[DFT-LDA] hcp Ru in P6_3/mmc, -3.6% biaxial strain in (11-20), no Poisson relaxation: density of states within about 0.2 eV of the Fermi level = 0.687 states/eV per atom, mean Fermi velocity = 7.354 10⁵ m/s, energy relative to the unstrained cell = 108.3 meV/atom, mean in-plane stress, positive in tension = -40.05 GPa
[GGA-PBE] strontium manganese vanadium oxide Sr2MnVO6 in P4/mmm, under 4 GPa: density of states within about 0.2 eV of the Fermi level = 0.209 states/eV per atom, spin polarisation near the Fermi level = -27.27 %
[GGA-PBEsol] W-Mo compound W3Mo in P2/m, -0.75% uniaxial deformation along [100]: density of states within about 0.2 eV of the Fermi level = 0.495 states/eV per atom, uniaxial stress, positive in tension = -2.841 GPa
[GGA-PBE] platinum cobalt germanide Pt4Co2Ge3 in Amm2, (001) plane strained biaxially by +0.5%: density of states within about 0.2 eV of the Fermi level = 0.655 states/eV per atom, spin polarisation near the Fermi level = -42.84 %, largest spin moment on one atom = 0.808 μB, energy relative to the unstrained cell = 0.281 meV/atom, mean in-plane stress, positive in tension = 0.703 GPa
[GGA-PBE] Cu-Ni-Sn compound Cu5NiSn2 in Pm, +0.8% uniaxial deformation along [001]: density of states within about 0.2 eV of the Fermi level = 0.349 states/eV per atom
[PBE+D3(BJ)] bismuth tantalum selenide BiTaSe4 in P-6m2: density of states within about 0.2 eV of the Fermi level = 0.745 states/eV per atom
[rev-vdW-DF2] delta-TiH2 in Fm-3m: density of states within about 0.2 eV of the Fermi level = 0.584 states/eV per atom, mean Fermi velocity = 1.915 10⁵ m/s
[GGA-PBEsol] Ag-Cu-Al compound AgCuAl2 in P-6m2, (0001) plane strained biaxially by -1.5%: density of states within about 0.2 eV of the Fermi level = 0.229 states/eV per atom, mean in-plane stress, positive in tension = -3.597 GPa
[MS2] rocksalt OZr: density of states within about 0.2 eV of the Fermi level = 0.486 states/eV per atom
[GGA-PBEsol] LiCuIn2 in F-43m: density of states within about 0.2 eV of the Fermi level = 0.271 states/eV per atom
[GGA-PBE] CoAl7 in P2/m, -1.5% biaxial strain in the (001) plane: density of states within about 0.2 eV of the Fermi level = 0.466 states/eV per atom
[GGA-PBEsol] FeCo3 in Pm-3m: density of states within about 0.2 eV of the Fermi level = 1.112 states/eV per atom, spin polarisation near the Fermi level = -54.16 %, largest spin moment on one atom = 2.484 μB, energy relative to the Cmmm structure = -6.84 meV/atom
[LDA (VWN)] PtNi3Al4 in R3, on the lattice of PtNi3Ga4: density of states within about 0.2 eV of the Fermi level = 0.285 states/eV per atom
[GGA-PBE] silver sulfide AgS3 in Im-3m (remark: doubtful): density of states within about 0.2 eV of the Fermi level = 0.449 states/eV per atom, mean Fermi velocity = 6.800 10⁵ m/s
[GGA-PBE] GaBi in P63/mmc: density of states within about 0.2 eV of the Fermi level = 0.601 states/eV per atom
[r²SCAN] FMnO5ScSr2 in Pmmm, with the lattice vectors of Sr2GaMnO5F (remark: doubtful): density of states within about 0.2 eV of the Fermi level = 0.050 states/eV per atom, spin polarisation near the Fermi level = 29.54 %